Computed values

Within r²SCAN+rVV10 with HSE06 band edges, rhombohedral RbHoO2(0001) with a tetragonal zinc diphosphide (001) overlayer (remark: 4f levels left out) is found to have a valence offset (film less substrate) of -1.09 eV and a conduction offset (film less substrate) of -4.02 eV.